[PBE] Mo3Ru5 [Pmm2, no. 25], +1.5% equibiaxial strain in (001): DOS within ~0.2 eV of E_F = 1.074 states/eV per atom, strain-induced change in total energy = 9.399 meV per atom, average in-plane normal stress (+ tensile, − compressive) = 7.070 GPa
[PW91] TaNb3N4 [P-6m2], -1.5% uniaxial strain along [0001]: DOS within ~0.2 eV of E_F = 0.103 states/eV per atom
[PBEsol] Ti2SiGe [Pmmm], -2% uniaxial strain along [001]: DOS within ~0.2 eV of E_F = 0.583 states/eV per atom, strain-induced change in total energy = 1.216 meV per atom, uniaxial stress (tension positive) = -1.172 GPa
[LAK] RuNiAl2 [P4/mmm], +4.5% shear strain between [100] and [001]: DOS within ~0.2 eV of E_F = 0.324 states/eV per atom, mean carrier speed at the Fermi energy = 5.550 10⁵ m/s, strain-induced change in total energy = 9.213 meV per atom, shear stress = 5.133 GPa